First-principles data

Q: What does DFT-HSE06 give for Sr on Ga's site in zinc-blende GaAs (F-43m) (charge -1, Sr relaxed off the site) (remark: from a small supercell, whose images affect the defect strongly)?
A: The distance from Sr to As (the 3 nearest As among the neighbors of Sr and of its starting site) is 2.88 Å, the stretching force constant between Sr and As (the 3 nearest As among the neighbors of Sr and of its starting site) is 5.1 eV/Å², the distance from Sr to As (the 4th nearest As among the neighbors of Sr and of its starting site) is 2.90 Å and the stretching force constant between Sr and As (the 4th nearest As among the neighbors of Sr and of its starting site) is 5.3 eV/Å².